DFT results

* bare (100) face of TiN vs. amorphous SiO2 with 4.1 OH per nm², initial uptake of MoO2Br2 after the inhibitor butanethiol (100 Pa; a layer with a one-molecule gap in each cell wherever it stays), precursor pressure at the surface 10 Pa: transition-state theory on r2SCAN+rVV10 (no better than guessing on published processes) (remark: this method missed its lab check on sticking probabilities; first steps on ideal surfaces, not a film's selectivity; one patch of a glass that a learned potential made; the limits are for a further step that takes 1 s or no time; the slab has a lower form; this approach missed its lab check on selectivity; uptake on TiN(100) is rough) lower-bound estimate of the decadic logarithm of the uptake-rate ratio of TiN(100) to SiO2 at 250 °C -1.6, lower-bound estimate of the decadic logarithm of the uptake-rate ratio of TiN(100) to SiO2 at 400 °C -1.2, lower-bound estimate of the decadic logarithm of the uptake-rate ratio of TiN(100) to SiO2 at 550 °C -2.3, upper end of the estimated range of log10 of the TiN(100)-to-SiO2 uptake rate ratio at 250 °C 0.9, upper end of the estimated range of log10 of the TiN(100)-to-SiO2 uptake rate ratio at 400 °C 0.7, upper end of the estimated range of log10 of the TiN(100)-to-SiO2 uptake rate ratio at 550 °C 0.6